First-principles data

r²SCAN on HSE06 geometries run on AlN, Ge at the Al position adjacent to S at the N position, charge +1, spin 1/2, about Cs symmetry, nucleus: Al with 4 N at 1.88 to 1.90 Å, 4.92 Å from the atom with the most spin, mean of 2 alike (remark: this charge is never the stable one; the isotropic part lacks core polarization) finished: isotropic component of the aluminum-27 hyperfine interaction = 17.2 MHz, ²⁷Al anisotropic hyperfine constant b (A∥ = a + 2b) = 1.02 MHz
r²SCAN on HSE06 geometries run on alpha-Al2O3, Os at the Al position, charge +1, spin 1, about C1 symmetry, nucleus: Al with 6 O at 1.83 to 2.00 Å, 2.87 Å from the atom with the most spin (remark: not fully relaxed; the isotropic part lacks core polarization) finished: isotropic component of the aluminum-27 hyperfine interaction = 9.66 MHz, ²⁷Al anisotropic hyperfine constant b (A∥ = a + 2b) = 0.93 MHz